Ca3Al2P4 in C2/c
functional: r2SCAN+rVV10
net magnetic moment μ: 0.0 μB per atom